When ordered Hf0.4Zr0.6N (space group C2/m) (-1.2% (010) biaxial strain) is calculated with PBEsol, the longest Hf–X distance (X = first-shell neighbor) is 2.255 Å and the strain perpendicular to the (010) plane is 0.903 %.

When Cs2HfS3 (space group P2_1/m) (uniaxial strain ε = -0.75% along [001]) is calculated with PBEsol, the longest Hf–X distance (X = first-shell neighbor) is 2.701 Å and the mean strain normal to the load axis is 0.196 %.

When NbHf3O8 (space group C222) (uniaxial strain ε = +2.4% along [100]) is calculated with PBEsol, the longest Hf–X distance (X = first-shell neighbor) is 2.111 Å and the mean strain normal to the load axis is -1.051 %.

When SrHfNi4Si4 (space group C2/m) (-3% (010) biaxial strain) is calculated with PBEsol, the longest Hf–X distance (X = first-shell neighbor) is 3.110 Å and the strain perpendicular to the (010) plane is 2.577 %.

When HfTi3Se5O3 (space group Pmm2) (at 9 GPa) is calculated with PBEsol, the longest Hf–X distance (X = first-shell neighbor) is 1.975 Å and the ΔV/V is -8.496 %.

When Hf4PtSi3 (space group Pm) (+3% (001) biaxial strain) is calculated with PBE, the longest Hf–X distance (X = first-shell neighbor) is 2.997 Å and the strain perpendicular to the (001) plane is -2.987 %.

We ran r²SCAN on Hf3CN2 (space group C2/m) (-2% (001) biaxial strain) and found that its longest Hf–X distance (X = first-shell neighbor) is 2.311 Å and its strain perpendicular to the (001) plane is 0.971 %.

We ran r²SCAN on HfMo2N3 (space group C2/m) (uniaxial strain ε = -0.8% along [010]) and found that its longest Hf–X distance (X = first-shell neighbor) is 2.275 Å and its mean strain normal to the load axis is 0.189 %.

We ran PBE on Hf3MoN2 (space group Amm2) and found that its longest Hf–X distance (X = first-shell neighbor) is 2.252 Å.

We ran PBE on Hf2ZrNbN4 (space group P2/m) (+2.4% biaxial strain in the (001) plane) and found that its longest Hf–X distance (X = first-shell neighbor) is 2.259 Å and its strain perpendicular to the (001) plane is -2.146 %.

We ran PBEsol on HfTiMo2 (space group P2/m) (at 1.5 GPa) and found that its longest Hf–X distance (X = first-shell neighbor) is 3.213 Å and its ΔV/V is -0.814 %.

We ran PBEsol on Hf6C5 (space group C2/m) (+0.8% (001) biaxial strain) and found that its longest Hf–X distance (X = first-shell neighbor) is 2.347 Å and its strain perpendicular to the (001) plane is -0.424 %.

When ordered Hf0.25Ti0.75O2 (space group Cmmm) is calculated with PBE, the longest Hf–X distance (X = first-shell neighbor) is 2.083 Å.

When YHf2Zr (space group Pmm2) (+1.2% uniaxial strain along [001]) is calculated with PBEsol, the longest Hf–X distance (X = first-shell neighbor) is 3.436 Å and the mean strain normal to the load axis is -0.277 %.

We ran PBEsol on ordered Hf0.25Ti0.75Si2 (space group C222) (-1% (001) biaxial strain) and found that its longest Hf–X distance (X = first-shell neighbor) is 2.803 Å and its strain perpendicular to the (001) plane is 0.409 %.

When ordered HfS1.25Te0.75 (space group Pm) (uniaxial strain ε = +3% along [010]) is calculated with PBE+D3(BJ), the longest Hf–X distance (X = first-shell neighbor) is 2.876 Å and the mean strain normal to the load axis is -0.559 %.

We ran PBE on Hf4CN3 (space group Pmmm) (uniaxial strain ε = +1.2% along [001]) and found that its longest Hf–X distance (X = first-shell neighbor) is 2.318 Å and its mean strain normal to the load axis is -0.290 %.

When ordered Hf0.5Ti0.5O2 (space group P2_1/m) (uniaxial strain ε = +1.2% along [010]) is calculated with PBEsol, the longest Hf–X distance (X = first-shell neighbor) is 2.275 Å and the mean strain normal to the load axis is -0.271 %.

When ordered Hf0.25Zr0.5Ti0.25O2 (space group Cmm2) (+2.4% (001) biaxial strain) is calculated with PBE, the longest Hf–X distance (X = first-shell neighbor) is 2.159 Å and the strain perpendicular to the (001) plane is -1.329 %.

We ran LDA on HfSiC2 (space group Cm) (-2% (001) biaxial strain) and found that its longest Hf–X distance (X = first-shell neighbor) is 2.385 Å and its strain perpendicular to the (001) plane is 1.281 %.

We ran r²SCAN on Hf4CN2 (space group Cmme) (10 GPa) and found that its longest Hf–X distance (X = first-shell neighbor) is 2.255 Å and its ΔV/V is -3.885 %.

We ran PBE on Hf3SnO8 (space group Pmm2) (uniaxial strain ε = -1% along [100]) and found that its longest Hf–X distance (X = first-shell neighbor) is 2.091 Å and its mean strain normal to the load axis is 0.397 %.

When HfGeTe4 (space group Cmc21) (+0.75% biaxial strain in the (010) plane) is calculated with PBE+D3(BJ), the longest Hf–X distance (X = first-shell neighbor) is 3.015 Å and the strain perpendicular to the (010) plane is -0.664 %.

We ran PBEsol on hafnium oxide (space group Pca2_1) and found that its longest Hf–X distance (X = first-shell neighbor) is 2.214 Å.

When ordered Hf0.25Zr0.25Ti0.5O2 (space group C2/m) (uniaxial strain ε = -0.75% along [001]) is calculated with PBE, the longest Hf–X distance (X = first-shell neighbor) is 2.108 Å and the mean strain normal to the load axis is 0.274 %.

We ran PBE on Hf2TiGeSi4 (space group Pm) (+1.2% uniaxial strain along [010]) and found that its longest Hf–X distance (X = first-shell neighbor) is 3.119 Å and its mean strain normal to the load axis is -0.368 %.

When HfZrO4 (space group Pc) (+2% biaxial strain in the (010) plane) is calculated with PBEsol, the longest Hf–X distance (X = first-shell neighbor) is 2.234 Å and the strain perpendicular to the (010) plane is -1.373 %.

When HfZrTa2Te8 (space group P2/m) (+2.4% uniaxial strain along [010]) is calculated with r2SCAN+D3(BJ), the longest Hf–X distance (X = first-shell neighbor) is 2.866 Å and the mean strain normal to the load axis is -0.526 %.

When Hf2Ti3N5 (space group Immm) (+1.6% biaxial strain in the (001) plane) is calculated with r²SCAN, the longest Hf–X distance (X = first-shell neighbor) is 2.251 Å and the strain perpendicular to the (001) plane is -1.015 %.

When ordered Hf0.5Ti0.5NbN2 (space group P2/m) (-1.5% (001) biaxial strain) is calculated with r²SCAN, the longest Hf–X distance (X = first-shell neighbor) is 2.169 Å and the strain perpendicular to the (001) plane is 1.432 %.

When SnHfSi2O8 (space group Imm2) is calculated with r²SCAN, the longest Hf–X distance (X = first-shell neighbor) is 2.062 Å.

When ordered Hf0.75Ti0.25B (space group Cmmm) (9 GPa) is calculated with PBEsol, the longest Hf–X distance (X = first-shell neighbor) is 2.398 Å and the ΔV/V is -4.444 %.